First-principles data

| Crystal | Symmetry | System | Method | Remark | Transverse orbital magnetoresistance Δρ/ρ (averaged over three axes, with field times mean free path at 100 T nm) [%] | Transverse orbital magnetoresistance Δρ/ρ (averaged over three axes, with field times mean free path at 1000 T nm) [%] | Longitudinal orbital magnetoresistance Δρ/ρ (averaged over three axes, with field times mean free path at 100 T nm) [%] | Longitudinal orbital magnetoresistance Δρ/ρ (averaged over three axes, with field times mean free path at 1000 T nm) [%] |
|---|---|---|---|---|---|---|---|---|
| Ba3Li4Sb4 | #71 | r2SCAN structure, axes a < b < c | LAK + Boltzmann transport with a constant mean free path | not checked against measurements; without dispersion, so weakly bound layers or chains may lie too far apart; its Fermi surface is small, so slight doping could change this greatly; it has a gap, or nearly one, in some functional, so may be no metal | 5.0 | 250 | 0.21 | 1.5 |
| Ga2Au3Rb | #62 | r2SCAN structure, axes b < c < a | r2SCAN + Boltzmann transport with a constant mean free path | not checked against measurements | 3.3 | 73 | 2.0 | 27 |
| NaTl-type InLi | - | r2SCAN structure | HSE06 + Boltzmann transport with a constant mean free path | not checked against measurements; the lattice has imaginary phonons at 295 K in one or more functionals | 4.5 | 140 | 2.6 | 55 |
| Pt5P2 | #15 | r2SCAN structure, axes b < c < a | HSE06 + Boltzmann transport with a constant mean free path | not checked against measurements | 4.7 | 98 | 1.8 | 33 |
| RhGe | #62 | r2SCAN structure, axes b < a < c | LAK + Boltzmann transport with a constant mean free path | not checked against measurements | 1.2 | 37 | 0.84 | 29 |
| 1H-CaAlSi | P-6m2 | r2SCAN structure | LAK + Boltzmann transport with a constant mean free path | not checked against measurements | 0.38 | 17 | 0.22 | 12 |
| LiMgAuSn | F-43m | r2SCAN structure | HSE06 + Boltzmann transport with a constant mean free path | not checked against measurements; the lattice has imaginary phonons at 295 K in one or more functionals | 2.1 | 68 | 1.8 | 26 |
| V3CP | Cmcm | r2SCAN structure, axes a < c < b | LAK + Boltzmann transport with a constant mean free path | not checked against measurements | 1.8 | 43 | 0.83 | 17 |
| SnNi2P | #62 | r2SCAN structure, axes b < c < a | r2SCAN with spin–orbit coupling + Boltzmann transport with a constant mean free path | not checked against measurements | 3.1 | 54 | 1.2 | 13 |
| La4As3 | #220 | r2SCAN structure | HSE06 + Boltzmann transport with a constant mean free path | not checked against measurements; without dispersion, so weakly bound layers or chains may lie too far apart | 2.5 | 65 | 1.5 | 14 |
| RhB | #194 | r2SCAN structure | LAK + Boltzmann transport with a constant mean free path | not checked against measurements | 0.44 | 29 | 0.19 | 12 |
| WC-type NbN | P-6m2 | r2SCAN structure | r2SCAN + Boltzmann transport with a constant mean free path | not checked against measurements | 1.1 | 80 | 0.027 | 0.90 |
| Ni12SrB6 | #166 | r2SCAN structure | PBEsol + Boltzmann transport with a constant mean free path | not checked against measurements | 2.3 | 47 | 1.1 | 21 |
| Hf2In5 | P4/mbm | r2SCAN structure | HSE06 + Boltzmann transport with a constant mean free path | not checked against measurements | 3.5 | 79 | 2.5 | 39 |
| PtLu2 | #62 | r2SCAN structure, axes b < a < c | r2SCAN + Boltzmann transport with a constant mean free path | not checked against measurements | 2.8 | 62 | 1.3 | 23 |
| NiAs-type SnIr | #194 | r2SCAN structure | PBEsol + Boltzmann transport with a constant mean free path | not checked against measurements | 1.2 | 26 | 0.58 | 10 |
| MoSi2-type PdZr2 | #139 | r2SCAN structure | r2SCAN with spin–orbit coupling + Boltzmann transport with a constant mean free path | not checked against measurements | 0.64 | 24 | 0.32 | 13 |
| PtSrAs | #194 | r2SCAN structure | LAK + Boltzmann transport with a constant mean free path | not checked against measurements | 0.33 | 13 | 0.11 | 2.3 |
| Mo3TlTe3 | #176 | r2SCAN structure | HSE06 + Boltzmann transport with a constant mean free path | not checked against measurements; without dispersion, so weakly bound layers or chains may lie too far apart; its Fermi surface is small, so slight doping could change this greatly; this method found a gap on its coarse mesh, which may be false | 0.72 | 56 | 0.48 | 30 |
| Ga3Pt5 | #65 | r2SCAN structure, axes c < a < b | r2SCAN + Boltzmann transport with a constant mean free path | not checked against measurements; the lattice has imaginary phonons at 295 K in one or more functionals | 1.1 | 30 | 0.66 | 20 |
| InPtSr | #62 | r2SCAN structure, axes b < a < c | PBEsol + Boltzmann transport with a constant mean free path | not checked against measurements | 2.8 | 64 | 1.5 | 25 |
| Pb2Rh | #140 | r2SCAN structure | r2SCAN with spin–orbit coupling + Boltzmann transport with a constant mean free path | not checked against measurements | 2.1 | 61 | 1.1 | 19 |
| ullmannite-type PdSbS | - | r2SCAN structure | PBEsol + Boltzmann transport with a constant mean free path | not checked against measurements | 2.0 | 68 | 0.76 | 19 |
| LuRh3C | Pm-3m | r2SCAN structure | HSE06 + Boltzmann transport with a constant mean free path | not checked against measurements | 1.1 | 69 | 0.098 | 1.0 |